Simulation summary

## monoclinic Mg₃Ni₄P₄ (space group C2/m, monoclinic), Cu_{Ni} center, 1 of 12 replaced
rev-vdW-DF2 results
electronic DOS in a window of about ±0.4 eV centered on the Fermi energy: 0.409 states/eV per atom